Computed values

r2SCAN+rVV10 gives a free-standing (001) slab of polar orthorhombic (Pca21) Hf0.5Zr0.5O2 with 6 cation layers (polar axis c, Hf and Zr in alternate planes, with 1 × (O replaced by N on the positive face and H⁺ added on the negative face) per 26 Å² cell) (remark: not checked against measurements) a mean cation–O bond length for 4-coordinate O on the positively polarized surface of 2.20 Å and a mean Bader charge qB of μ_4-O at the surface on the positive side of the polarization of -1.37 e.